Simulation summary

formula, symmetry, method, volume [Å³/atom]
TaNi7, P-6m2, MACE-MPA-0 (machine-learned potential), 11.7